Computed values

Q: What does PBEsol give for D019 WIr3?
A: The DOS near E_F (about ±0.4 eV) is 0.553 states/eV per atom.

Task: estimate the PBEsol result for tetragonal BaCoRhP2 (I-4m2, tetragonal).
Answer: DOS near E_F (about ±0.4 eV) 0.728 states/eV per atom